Simulation summary

Calculations on MgCd5SeTe5 (space group P3m1) with r2SCAN yield a density of 5.343 g/cm³, a mean distance to the nearest neighbour of 2.783 Å, a lattice constant a of 4.570 Å, a lattice constant c of 22.40 Å and a mean distance from the Cd site to its 4 nearest neighbours of 2.816 Å.
Calculations on rhombohedral Sn2HgZn2Se5 (space group R3m) with r2SCAN yield a density of 5.452 g/cm³, a mean distance to the nearest neighbour of 2.590 Å, a lattice constant a of 4.050 Å, a lattice constant c of 62.00 Å and a mean distance from the Sn site to its 4 nearest neighbours of 2.994 Å.
With r2SCAN, we obtain for Ni2Te3 (space group R-3) a density of 7.789 g/cm³, a mean distance to the nearest neighbour of 2.600 Å, a lattice constant a of 6.755 Å, a lattice constant c of 16.19 Å and a mean distance from the Te site to its 4 nearest neighbours of 2.616 Å. Experiment gives NiTe1.5 (alloy) a density of 7.87 g/cm³ (powder, X-ray density).
With r2SCAN, we obtain for trigonal PtCo4Ni3 (space group P3m1) a density of 10.98 g/cm³, a mean distance to the nearest neighbour of 2.467 Å, a lattice constant a of 2.549 Å, a lattice constant c of 16.31 Å and a mean distance from the Pt site to its 12 nearest neighbours of 2.609 Å.
With PBEsol, we obtain for orthorhombic Ca2RuPdZn (space group Imm2) a density of 5.821 g/cm³, a mean distance to the nearest neighbour of 2.695 Å, a lattice constant a of 4.163 Å, a lattice constant b of 8.678 Å, a lattice constant c of 5.575 Å and a mean distance from the Ru site to its 10 nearest neighbours of 2.862 Å.
With PBEsol, we obtain for monoclinic Ag2Co2PtAl5 (space group C2/m) a density of 8.044 g/cm³, a mean distance to the nearest neighbour of 2.490 Å, a lattice constant b of 4.179 Å, a lattice constant c of 5.245 Å, a β of the conventional cell of 107.5 ° and a mean distance from the Ag site to its 14 nearest neighbours of 2.816 Å.
Calculations on monoclinic CoPd3Au2Sn8 (space group Pm) with r2SCAN yield a density of 9.608 g/cm³, a mean distance to the nearest neighbour of 2.691 Å, a lattice constant a of 7.500 Å, a lattice constant b of 4.311 Å, a lattice constant c of 9.530 Å and a β of the conventional cell of 105.0 °.
With PBEsol, we obtain for tetragonal YMgAsO (space group P4/nmm) a density of 4.720 g/cm³, a mean distance to the nearest neighbour of 2.443 Å, a lattice constant a of 4.034 Å, a lattice constant c of 8.829 Å and a mean distance from the Mg site to its 8 nearest neighbours of 2.741 Å.
Calculations on triclinic PbTaNbO6 (space group P-1) (P-1 order with 67% unlike pairs) with HSE06 yield a density of 7.150 g/cm³, a mean distance to the nearest neighbour of 1.942 Å, a lattice constant a of 5.368 Å, a lattice constant b of 7.441 Å and a lattice constant c of 7.652 Å.
With HSE06, we obtain for tetragonal Cs2NaVClF5 (space group I4mm) a density of 3.977 g/cm³, a mean distance to the nearest neighbour of 2.279 Å, a lattice constant a of 6.485 Å, a lattice constant c of 9.336 Å and a mean distance from the V site to its 5 nearest neighbours of 1.952 Å.
Calculations on orthorhombic Zr2VGe6 (space group C222) with r2SCAN yield a density of 7.297 g/cm³, a mean distance to the nearest neighbour of 2.670 Å, a lattice constant a of 5.019 Å, a lattice constant b of 8.793 Å, a lattice constant c of 6.901 Å and a mean distance from the V site to its 10 nearest neighbours of 2.807 Å.
Calculations on Cu2WCl6 (space group R3) with r2SCAN+D3(BJ) yield a density of 4.512 g/cm³, a mean distance to the nearest neighbour of 2.240 Å, a lattice constant a of 6.266 Å, a lattice constant c of 17.00 Å and a mean distance from the W site to its 6 nearest neighbours of 2.369 Å.